HSE06 predicts that the Ca_Al-Ge_Al complex in wurtzite aluminum nitride [No. 186] (charge +1, spin 1/2, about C1 symmetry, nucleus: Al with 4 N at 1.86 to 1.94 Å, 1.94 Å from the atom with the most spin) has an e²qQ/h of ²⁷Al of 9.54 MHz, an EFG asymmetry (Vxx − Vyy)/Vzz of 0.32, an atomic spin population (Voronoi partitioning) of -0.001 electrons, a spin-up minus spin-down s occupation in the atom's PAW sphere of -0.002 electrons, a site-projected net spin of p character (PAW sphere) of -0.005 electrons and a d-orbital spin population in the atom's PAW sphere of 0.003 electrons.